With r²SCAN, we obtain for B19 Mg0.5Cd0.5 a K_0 of 51 GPa.
With r²SCAN, we obtain for TiCuGa (space group P63/mmc, #194) a K_0 of 135 GPa.
With r2SCAN+rVV10, we obtain for C15H10AgN5O4 (space group P21, #4) a K_0 of 17 GPa.
With r²SCAN, we obtain for Ca3Au2Sn2 (space group C2/m, #12) a K_0 of 50 GPa.
Calculations on YPd2Cu2Ag (space group Imm2, #44) with r²SCAN yield a K_0 of 131 GPa.
With r²SCAN, we obtain for Ta3W2Pd (space group P4/mmm, #123) a K_0 of 238 GPa.
With r²SCAN, we obtain for Cu3Au2Zn4 (space group C2/m, #12) a K_0 of 137 GPa.
Calculations on Rb2MoO3(SeO3) (space group Pnma, #62) with r²SCAN yield a K_0 of 26 GPa.